Task: estimate the PET-OMAD-S (machine-learned potential) result for CaIrAg [Imma].
Answer: lowest optical phonon at the zone centre (negative if imaginary) 68.73 cm⁻¹

Task: estimate the r2SCAN result for orthorhombic HfTiNi6 [Cmmm, orthorhombic].
Answer: lowest optical phonon at the zone centre (negative if imaginary) 102.2 cm⁻¹

Q: What does PET-MAD-S 1.6 (machine-learned potential) give for trigonal Ti3TaAl2N2 [P3m1, trigonal]?
A: The bulk modulus is 148 GPa.

Task: estimate the r2SCAN result for orthorhombic Pt2CuLi [Pmmm, orthorhombic].
Answer: density 14.16 g/cm³, mean distance to the nearest neighbour 2.658 Å, lattice constant a 2.690 Å, lattice constant b 3.705 Å, lattice constant c 5.418 Å and mean distance from the Li site to its 12 nearest neighbours 2.671 Å

Task: estimate the r2SCAN result for rhombohedral In2Al5As4Sb3 [R3m, rhombohedral].
Answer: lowest optical phonon at the zone centre (negative if imaginary) 26.85 cm⁻¹

Q: What does PET-OMat-S (machine-learned potential) give for orthorhombic CoGe2 [Cmce, orthorhombic]?
A: The volume is 14.7 Å³ per atom.

Q: What does r2SCAN give for cubic In3VSe4 [I-43m, cubic]?
A: The lowest optical phonon at the zone centre (negative if imaginary) is 29.12 cm⁻¹.

Q: What does r2SCAN+D3(BJ)-ATM give for rhombohedral ZnS [R3m, rhombohedral] (biaxially strained by +4.5% in the (0001) plane, cell otherwise fixed)?
A: The energy relative to the unstrained cell is 42.83 meV/atom and the mean in-plane stress, positive in tension is 7.126 GPa.